Computed values

With r2SCAN+U+rVV10, we obtain for the cesium titanium bromide CsTi2Br7 in P21/m, no. 11 an electron mass (along c) of 5.8 m_e.